Calculated properties

Calculations on wurtzite BeS (space group P63mc) (+0.75% biaxial strain in the (11-20) plane) with SevenNet-l3i5+D3(BJ) (machine-learned potential) yield a volume of 14.2 Å³/atom. Calculations on Bi2ScAlO6 (space group R3, no. 146) with PBEsol yield a static dielectric constant of 46.2. With LDA, we obtain for HfRuSn (space group F-43m, no. 216) a density of states within about 0.2 eV of the Fermi level of 1.467 states/eV per atom, a mean Fermi velocity of 2.842 10⁵ m/s, a shear modulus (Hill average) of 29.92 GPa, a Young's modulus (Hill average) of 84.53 GPa, an elastic constant C11 of 223.4 GPa and an elastic constant C12 of 129.5 GPa. Calculations on sodium chloride (+2.4% biaxial strain in the (110) plane, other dimensions held) with LDA yield an energy relative to the unstrained cell of 5.232 meV/atom and a mean in-plane stress, positive in tension of 1.613 GPa. Calculations on BaSr2S3 (space group Immm, no. 71) with HSE06 yield a transverse speed of sound in a polycrystal of 2.818 km/s and an elastic Debye temperature of 301.6 K. Calculations on CeOsSi3 (space group I4mm, no. 107) with MACE-MPA-0 (machine-learned potential) yield a formation energy of -0.66 eV/atom. Calculations on HfAuPtZn (space group F-43m, no. 216) with PBEsol yield a volume of 16.6 Å³/atom. Calculations on SrPdF6 (space group Fm-3m) with PBEsol yield a formation energy of -2.32 eV/atom. Calculations on L12 HfPt3 (-2.25% biaxial strain in the (001) plane) with SevenNet-0 (machine-learned potential) yield a lowest optical phonon at the zone centre (negative if imaginary) of 55.68 cm⁻¹. With PBEsol, we obtain for Rb2ThSnS4 (space group P2/m, no. 10) a shear modulus (Hill average) of 22.30 GPa, a Young's modulus (Hill average) of 56.51 GPa, a Poisson's ratio (Hill average) of 0.267, a longitudinal speed of sound in a polycrystal of 3.868 km/s and a transverse speed of sound in a polycrystal of 2.181 km/s. With TM, we obtain for Mg2PN3 (space group Cmc21) (-2% biaxial strain in the (100) plane) an energy relative to the unstrained cell of 7.702 meV/atom and a mean in-plane stress, positive in tension of -5.512 GPa. Calculations on NbRu3 (space group Pm-3m, no. 221) (on the lattice of NbNi3) with r2SCAN yield a mean distance to the nearest neighbour of 2.582 Å and a mean distance from the Ru site to its 12 nearest neighbours of 2.582 Å.